| crystal | space group | case | theory | remark | result |
|---|---|---|---|---|---|
| Ba$_{2}$CuWO$_{6}$ | I4/mmm, No. 139 | neutral vacant O site (Va$_{O}$) (6-fold site), 30-atom cell | PBEsol | - | near-Fermi-level density of states (DOS, window half-width ≈ 0.4 eV) 0.098 states/eV per atom; spin polarization near the Fermi level -58.30 %; net magnetic moment of the simulation cell (spin only) 0.997 Bohr magnetons; maximum site-projected spin moment 0.354 Bohr magnetons |
| α-Ti | - | substitutional Ga dopant (Ga$_{Ti}$), 5.56% Ga | HSEsol | - | near-Fermi-level density of states (DOS, window half-width ≈ 0.4 eV) 0.637 states/eV per atom |
| ZrNb2N3 | P-6m2 | - | PBEsol | - | near-Fermi-level density of states (DOS, window half-width ≈ 0.4 eV) 0.302 states/eV per atom |
| LaFeIn$_{5}$ | P4/mmm, No. 123 | - | HSE06 | not the ground state | near-Fermi-level density of states (DOS, window half-width ≈ 0.4 eV) 0.430 states/eV per atom; spin polarization near the Fermi level -12.11 %; maximum site-projected spin moment 2.748 Bohr magnetons |
| Ti$_{6}$VMoC$_{6}$N$_{2}$ | Pm, No. 6 | - | GAM | - | near-Fermi-level density of states (DOS, window half-width ≈ 0.4 eV) 0.371 states/eV per atom |
| HfNbTi$_{2}$O$_{8}$ | Pmm2, No. 25 | F incorporated on the O sublattice (F$_{O}$) (site 8 of 8), 1 in 16 | PBEsol | - | near-Fermi-level density of states (DOS, window half-width ≈ 0.4 eV) 0.333 states/eV per atom |
| Ca2Pt3CuGa4 | P-4m2 | Na substituting for Ca, 1 in 8 | GAM | - | near-Fermi-level density of states (DOS, window half-width ≈ 0.4 eV) 0.451 states/eV per atom |
| Nb$_{3}$CN$_{2}$ | P-6m2, No. 187 | neutral vacant Nb site (Va$_{Nb}$) (site 3 of 3), 48-atom cell | HISS | - | near-Fermi-level density of states (DOS, window half-width ≈ 0.4 eV) 0.254 states/eV per atom |
| SrNiRuGe$_{2}$ | F222, No. 22 | - | PBEsol | doubtful: it relaxed to a cell whose proportions differ from the given one's by over 8% | near-Fermi-level density of states (DOS, window half-width ≈ 0.4 eV) 0.452 states/eV per atom; energy relative to the composition-weighted average of SrRu$_{2}$Ge$_{2}$ and SrNi$_{2}$Ge$_{2}$ in their I4/mmm forms -1.798 meV per atom |
| SmMn$_{6}$Ge$_{6}$ | P6/mmm, No. 191 | - | r2SCAN | - | near-Fermi-level density of states (DOS, window half-width ≈ 0.4 eV) 0.606 states/eV per atom; spin polarization near the Fermi level 9.95 %; maximum site-projected spin moment 4.922 Bohr magnetons |
| NiPd$_{2}$Sn$_{4}$ | P1, No. 1 | - | PBEsol | - | near-Fermi-level density of states (DOS, window half-width ≈ 0.4 eV) 0.409 states/eV per atom; energy relative to the composition-weighted average of Ni$_{3}$Sn$_{4}$ and Pd$_{3}$Sn$_{4}$ in their C2/m forms 11.43 meV per atom |
| ScNiAl | P31m, No. 157 | - | rev-vdW-DF2 | - | near-Fermi-level density of states (DOS, window half-width ≈ 0.4 eV) 0.715 states/eV per atom |
| MgSc$_{2}$Hf | R-3m, No. 166 | neutral vacant Hf site (Va$_{Hf}$), 36-atom cell | PBEsol | doubtful: it relaxed to a cell whose proportions differ from the given one's by over 8% | near-Fermi-level density of states (DOS, window half-width ≈ 0.4 eV) 1.184 states/eV per atom |
| Al | I4/mmm, No. 139 | substitutional Ir dopant (Ir$_{Al}$), 3.12% Ir | v2-sregTM | - | near-Fermi-level density of states (DOS, window half-width ≈ 0.4 eV) 0.391 states/eV per atom |
| Sc$_{2}$HfS$_{4}$ | Cmmm, No. 65 | neutral vacant Sc site (Va$_{Sc}$), 28-atom cell | PBEsol | - | near-Fermi-level density of states (DOS, window half-width ≈ 0.4 eV) 0.327 states/eV per atom |
| Ti$_{2}$CrIr | Fm-3m, No. 225 | - | SOGGA11 | - | near-Fermi-level density of states (DOS, window half-width ≈ 0.4 eV) 0.971 states/eV per atom; maximum site-projected spin moment 0.000 Bohr magnetons |
| MgNiIn5 | P4/mmm | Ca substituting for Mg, 1 in 4 | r²SCAN+SOC | - | near-Fermi-level density of states (DOS, window half-width ≈ 0.4 eV) 0.400 states/eV per atom |
| MgNiSi | I4/mmm, No. 139 | neutral antisite Si on the Mg sublattice (Si$_{Mg}$), 30-atom cell | LDA | - | near-Fermi-level density of states (DOS, window half-width ≈ 0.4 eV) 0.462 states/eV per atom |
| AsP$_{3}$ | R3m, No. 160 | Si incorporated on the As sublattice (Si$_{As}$), 1 in 16 | rVV10 | - | near-Fermi-level density of states (DOS, window half-width ≈ 0.4 eV) 0.163 states/eV per atom |
| δ-AuSn | - | - | M06-SX | - | near-Fermi-level density of states (DOS, window half-width ≈ 0.4 eV) 0.286 states/eV per atom |
| LaNi$_{4}$Cu | P-6m2, No. 187 | neutral vacant Cu site (Va$_{Cu}$), 36-atom cell | r2SCAN | - | near-Fermi-level density of states (DOS, window half-width ≈ 0.4 eV) 0.789 states/eV per atom; spin polarization near the Fermi level -45.24 %; maximum site-projected spin moment 0.369 Bohr magnetons |
| Zr5AlC2 | P-6m2 | Zn substituting for Al, 1 in 4 | r2SCAN | - | near-Fermi-level density of states (DOS, window half-width ≈ 0.4 eV) 0.538 states/eV per atom |
| MgY$_{8}$S$_{4}$ | I4/m, No. 87 | - | HSE06 | - | near-Fermi-level density of states (DOS, window half-width ≈ 0.4 eV) 0.547 states/eV per atom |
| MgZrPtPd | F-43m, No. 216 | Cu incorporated on the Mg sublattice (Cu$_{Mg}$), 1 in 8 | HSEsol | - | near-Fermi-level density of states (DOS, window half-width ≈ 0.4 eV) 0.476 states/eV per atom |
| Sc$_{2}$Ir$_{5}$B$_{2}$Si | P4/mbm, No. 127 | neutral vacant Sc site (Va$_{Sc}$), 40-atom cell | PBEsol | - | near-Fermi-level density of states (DOS, window half-width ≈ 0.4 eV) 0.298 states/eV per atom |
| WV2O6 | P42/mnm | Ta substituting for W, 1 in 4 | BLYP | - | near-Fermi-level density of states (DOS, window half-width ≈ 0.4 eV) 0.470 states/eV per atom; spin polarization near the Fermi level 86.06 %; net magnetic moment of the simulation cell (spin only) 14.97 Bohr magnetons; maximum site-projected spin moment 1.712 Bohr magnetons |
| L12 NbRu3 | Pm-3m | Zr substituting for Ru, 1 in 24 | rVV10 | - | near-Fermi-level density of states (DOS, window half-width ≈ 0.4 eV) 1.107 states/eV per atom |
| YSi$_{2}$ | P6/mmm, No. 191 | Ru incorporated on the Si sublattice (Ru$_{Si}$), 1 in 16 | r²SCAN+SOC | - | near-Fermi-level density of states (DOS, window half-width ≈ 0.4 eV) 0.395 states/eV per atom |
| Sr$_{2}$ZrAlO$_{6}$ | Fm-3m, No. 225 | neutral vacant O site (Va$_{O}$), 30-atom cell | r2SCAN | - | near-Fermi-level density of states (DOS, window half-width ≈ 0.4 eV) 0.322 states/eV per atom |
| Fe4Co3Ni9 | R-3m | Mo substituting for Fe (next to 3 Co and 9 Ni), 8.33% Mo | PBEsol | - | near-Fermi-level density of states (DOS, window half-width ≈ 0.4 eV) 0.875 states/eV per atom; spin polarization near the Fermi level -42.12 %; net magnetic moment of the simulation cell (spin only) 58.69 Bohr magnetons; maximum site-projected spin moment 2.884 Bohr magnetons |
| CsCl-type PdIn | - | - | vdW-DF2 | - | near-Fermi-level density of states (DOS, window half-width ≈ 0.4 eV) 0.375 states/eV per atom |
| Al$_{2}$Mo$_{5}$ | R-3m, No. 166 | - | HSEsol | - | near-Fermi-level density of states (DOS, window half-width ≈ 0.4 eV) 0.564 states/eV per atom |